Computed values

When orthorhombic La$_2$Rh$_2$CuGe$_3$ [Amm2, orthorhombic] is calculated with DFT (r2SCAN), the unscreened Drude ħω_p is 3.26 eV, the minimum unscreened ħω_p over polarizations is 2.47 eV, the position of the lowest plasmon resonance is 14.66 eV, the opaque-surface solar absorptance α$_{sol}$ is 49 %, the fraction of daylight transmitted by a 10-nm-thick film is 31 % and the spectral width of the hyperbolic regime is 0.00 eV.

When monoclinic PdZr$_2$S$_4$ [Cm, monoclinic] is calculated with DFT (r2SCAN), the elastic constant C$_{46}$ is -14.7 GPa.

When tetragonal Zn$_2$GeSiN$_4$ [I-42m, tetragonal] is calculated with DFT (r2SCAN), the bulk elastic modulus is 206 GPa.

We ran DFT (r2SCAN) on orthorhombic Sc$_3$RhCu [Cmcm, orthorhombic] and found that its mean atoms-in-molecules (AIM) basin volume for Sc is 13.8 Å^3, its mean atoms-in-molecules (AIM) basin volume for Rh is 29.4 Å^3 and its mean atoms-in-molecules (AIM) basin volume for Cu is 22.6 Å^3.

We ran hybrid DFT (HSE06) on orthorhombic CaYGa$_3$O$_7$ [Cmm2, orthorhombic] and found that its calculated electronic band gap is 4.95 eV.

When trigonal CdBiSb [P3m1, trigonal] is calculated with r²SCAN+rVV10, the absorptive part of the interband relative permittivity at 3 eV is 7.5 and the absorptive part of the interband relative permittivity at 5 eV is 2.1.

When CsLaSnBr6 [P312, no. 149] is calculated with r²SCAN+rVV10, the m* of holes parallel to the (001) plane is 4.3 m_e and the effective mass of holes in the c direction is 7.8 m_e.

We ran DFT (r2SCAN) on the Mössbauer signal from 121Sb nuclei in orthorhombic La$_6$Mg$_5$Sb [Cmmm, orthorhombic] and found that its Sb Mössbauer isomer shift with respect to InSb is 1.01 mm/s, its Mössbauer quadrupole coupling of antimony is 1.74 mm/s, its zz component of the Sb electric-field-gradient tensor in its principal axis system is -3.97 ×10²¹ V/m² and its asymmetry parameter of the electric field gradient at Sb is 0.92.

When orthorhombic NiC$_6$N$_2$H$_4$Br$_2$ [Pmc2$_1$, orthorhombic] is calculated with r²SCAN+rVV10, the crystal density is 2.58 g/cm^3.

When RbKCa2As2 [P4mm] is calculated with r²SCAN+rVV10, the calculated smallest valence-to-conduction band separation at the same k-point is 2.03 eV.

When trigonal CaNpTiO$_6$ [P-31c, trigonal] is calculated with r²SCAN+U, the electron occupation of the 6d subshell per neptunium atom is 1.6, the DOS-weighted average of E − E$_{VBM}$ over occupied Np 6d states is -3.58 eV, the electron occupation of the 5f subshell per neptunium atom is 3.5, the DOS-weighted average of E − E$_{VBM}$ over occupied Np 5f states is -1.52 eV, the electron occupation of the 3d subshell per titanium atom is 1.9 and the DOS-weighted average of E − E$_{VBM}$ over occupied Ti 3d states is -3.11 eV.

We ran DFT (r2SCAN) on monoclinic Li$_6$Mg$_3$Tl [P2$_1$/m, monoclinic] and found that its electron occupation of the 6s subshell per thallium atom is 1.6, its occupied Tl 6s band center relative to the Fermi level is -6.57 eV, its electron occupation of the 6p subshell per thallium atom is 3.1 and its occupied Tl 6p band center relative to the Fermi level is -1.59 eV.